Task: estimate the r²SCAN result for orthorhombic ordered W0.5Mo0.5 (space group #67).
Answer: interband part of Im ε(ω) at a photon energy of 3 eV 24 and interband part of Im ε(ω) at a photon energy of 5 eV 25

Task: estimate the r²SCAN+rVV10 result for cubic Sr3LaBi3 intermetallic (space group #198).
Answer: occupied Bi 6p band center relative to the valence band maximum -1.55 eV

Task: estimate the r²SCAN+U result for tetragonal MoFr2OF5 (space group #107).
Answer: Mo 4d orbital occupancy per atom 3.3, occupied Mo 4d band center relative to the valence band maximum -4.55 eV, O 2p orbital occupancy per atom 4.6, occupied O 2p band center relative to the valence band maximum -3.21 eV, F 2p orbital occupancy per atom 5.6 and occupied F 2p band center relative to the valence band maximum -3.76 eV

Task: estimate the r²SCAN result for cubic Mg3Ag2Al intermetallic (space group #227).
Answer: unscreened plasma frequency 3.20 eV, rms electron group velocity at EF 5.75 ×10⁵ m/s and ρλ 31.2 ×10⁻¹⁶ Ω m²

Q: What does r²SCAN+rVV10 give for C14H18Br2N2S2 (space group P-1)?
A: The electron density-of-states effective mass is 3.7 m0, the CB effective density of states at room temperature is 1.8e+20 cm^-3, the energy difference between the first and second conduction bands is 1.55 eV, the effective mass of a hole (m*h) is 3.9 m0, the hole density-of-states effective mass is 7.3 m0 and the valence-band effective DOS at room temperature is 4.9e+20 cm^-3.

Q: What does r²SCAN give for Ca2Pt9Al16 (space group Immm)?
A: The unscreened plasma frequency is 4.18 eV, the rms electron group velocity at EF is 5.87 ×10⁵ m/s, the ρλ is 18.3 ×10⁻¹⁶ Ω m², the lowest plasma frequency ωp is 2.38 eV, the maximum plasma frequency is 5.82 eV and the electrical resistivity times electron mean free path (ρ·λ) for transport along the best axis is 10.6 ×10⁻¹⁶ Ω m².

Q: What does r²SCAN+rVV10 give for orthorhombic C2H2AgN7O4 (space group #19)?
A: The mean net atomic charge of Ag from Bader analysis is 0.75 e, the mean net atomic charge of C from Bader analysis is 0.47 e, the mean net atomic charge of O from Bader analysis is -0.55 e, the mean net atomic charge of N from Bader analysis is 0.01 e and the mean net atomic charge of H from Bader analysis is 0.23 e.

Q: What does r²SCAN+rVV10 give for Rb2YPuS4 (space group P2/m)?
A: The Pu atomic magnetic moment μ(Pu) is 4.73 μB.